DFT results

When the band of the torsion of OH bonded to Si (one mode per cell) at the reacting site before the step Zn-O-H* + Hf(NMe2)4 → Zn-O-Hf(NMe2)3* + HNMe2 (earlier: ZnMe2 binds at O-H and loses Me as CH4, then H2O replaces the grafted group's Me with OH, releasing CH4) on OH-terminated α-cristobalite SiO2(101) with 4.9 single Si-OH groups per nm² (in-plane cell area of 1.6 nm²) is calculated with DFT (PBEsol) (remark: not checked against measurements; rough, from few k-points), the IR intensity per cell summed over both in-plane directions is 200 km/mol.